Computed values

Calculations on MgCdW2O8 in P2 (+3.6% uniaxial strain along [001], other dimensions held) with GGA-PBE yield a CBM effective mass of 2.10 m0.
Calculations on H2TaNbO6 in No. 148 with r²SCAN yield a CBM effective mass of 0.57 m0.
Calculations on SnHfTe2Se2 in No. 5 ([100] axis strained by +1.5%, remaining dimensions unchanged) with GGA-PBE yield a CBM effective mass of 0.59 m0.
With GGA-PBEsol, we obtain for magnesium orthogermanate in No. 164 a CBM effective mass of 0.36 m0.
With PBE+D3(BJ), we obtain for Ga3InSe4 in No. 156 a CBM effective mass of 0.09 m0.
Calculations on Ge2ZrSnO6 in No. 38 with GGA-PBEsol yield a CBM effective mass of 0.44 m0.
With GGA-PBEsol, we obtain for Al2GaInAsP2Sb in No. 6 (applied [001]–[010] shear of +0.75%) (remark: doubtful: the gap is so narrow that the bands may be inverted) a CBM effective mass of 0.13 m0.
As measured, SnO2 (P42/mnm) has an electron mass of 0.3 m_e (density-of-states). Calculations on stannic oxide in No. 5 with GGA-PBEsol yield a CBM effective mass of 0.57 m0.
With GLLB-SC, we obtain for berlinite (aluminum orthophosphate) in No. 152 (+3% [11-20] uniaxial strain) a CBM effective mass of 0.56 m0.
Calculations on HgGa2S4 in Ama2 with r²SCAN yield a CBM effective mass of 0.24 m0.
With r2SCAN+rVV10, we obtain for SnCdS2 in No. 160 a CBM effective mass of 0.39 m0.
Calculations on monoclinic silver antimony sulfide in No. 15 (+1.5% [001] uniaxial strain) with GGA-PBE yield a CBM effective mass of 0.63 m0.